Computed values

When an O atom (bonded to 2 Ga and 1 Zn; 2.73 Å from the defect) at an O vacancy holding two H (charge 0; as two H on metals; the missing O was bonded to 3 Ga; nearest metals Ga at 2.1 Å, Ga at 2.3 Å, Ga at 2.9 Å, Zn at 3.0 Å and Ga at 3.2 Å) in amorphous phase of In-Ga-Zn-O with 1:4:1 cation stoichiometry is calculated with DFT (r2SCAN) (remark: such values missed their lab check; a learned potential made the glass; includes a lasting rearrangement of the glass), the electric quadrupole coupling constant C_Q of the O-17 nucleus is 4.05 MHz and the electric field gradient asymmetry parameter is 0.58.
When an O atom (bonded to 2 Ga and 1 Zn at 1.81 to 2.09 Å) in amorphous gallium zinc oxide with an atomic Ga:Zn ratio of 1:1 (defect-free, quenched sample 4) is calculated with HSE06 on r²SCAN geometries (remark: such values missed their lab check; a learned potential made the glass; the sign means little, as η is near 1), the electric quadrupole coupling constant C_Q of the O-17 nucleus is -4.61 MHz.